DFT results

1. AlBSb₂ (P3m1): DFT (PBEsol) density of electronic states g(E) within roughly 0.2 eV on either side of the Fermi level 0.113 states/eV per atom
2. NiPdGe (P4/nmm), on the lattice of IrPdGe: DFT (PBE) density of electronic states g(E) within roughly 0.2 eV on either side of the Fermi level 0.237 states/eV per atom
3. IrInP (F4̄3m), on the lattice of IrInAs: DFT-LDA density of electronic states g(E) within roughly 0.2 eV on either side of the Fermi level 0.531 states/eV per atom, average Fermi velocity 5.658 10⁵ m/s
4. CuZnSSe (P3m1), -1% biaxial strain in the (10-10) plane: WC density of electronic states g(E) within roughly 0.2 eV on either side of the Fermi level 0.475 states/eV per atom, average Fermi velocity 3.955 10⁵ m/s
5. WVN2 (Pmm2): vdW-DF-cx density of electronic states g(E) within roughly 0.2 eV on either side of the Fermi level 0.484 states/eV per atom, average Fermi velocity 3.968 10⁵ m/s
6. PbSi₃C₂Ge₂ (Amm2): DFT (PBE) density of electronic states g(E) within roughly 0.2 eV on either side of the Fermi level 0.246 states/eV per atom
7. MoPBr (P-6m2), at 3 GPa: optB88-vdW density of electronic states g(E) within roughly 0.2 eV on either side of the Fermi level 0.956 states/eV per atom
8. indium bismuthide (P4/nmm), +1% biaxial strain in the (001) plane: DFT (PBE) density of electronic states g(E) within roughly 0.2 eV on either side of the Fermi level 0.305 states/eV per atom
9. Cu₂AuSn (F4̄3m): DFT (r2SCAN) density of electronic states g(E) within roughly 0.2 eV on either side of the Fermi level 0.220 states/eV per atom, average Fermi velocity 12.01 10⁵ m/s
10. Fe₄Co₅Pt (Cmmm), +1% uniaxial strain along [001]: DFT-LDA density of electronic states g(E) within roughly 0.2 eV on either side of the Fermi level 1.047 states/eV per atom, spin polarization P close to the Fermi level -63.38 %, largest local spin magnetic moment μ_spin 2.613 μ_B
11. ErZn₅ (P6/mmm), -1% uniaxial strain along [0001]: DFT (PBE) (remark: doubtful: the cells may be in different spin or electronic states, so their differences needn't come from the stated change) density of electronic states g(E) within roughly 0.2 eV on either side of the Fermi level 1.107 states/eV per atom, spin polarization P close to the Fermi level -69.40 %, largest local spin magnetic moment μ_spin 2.481 μ_B, strain energy -7.643 meV atom⁻¹, uniaxial stress σ (positive in tension) -1.108 GPa
12. CoNiRuSi6 (Imm2): DFT (PBEsol) density of electronic states g(E) within roughly 0.2 eV on either side of the Fermi level 0.345 states/eV per atom
13. niobium diarsenide (I4/mmm): vdW-DF density of electronic states g(E) within roughly 0.2 eV on either side of the Fermi level 0.567 states/eV per atom, average Fermi velocity 7.422 10⁵ m/s
14. Cu₂TlSe₂ (I4/mmm): DFT (PBE) density of electronic states g(E) within roughly 0.2 eV on either side of the Fermi level 0.458 states/eV per atom
15. HfNbO4 (R-3m): DFT (PBE) density of electronic states g(E) within roughly 0.2 eV on either side of the Fermi level 0.996 states/eV per atom
16. molybdenum monoarsenide (P6₃/mmc): DFT (PBE) density of electronic states g(E) within roughly 0.2 eV on either side of the Fermi level 0.503 states/eV per atom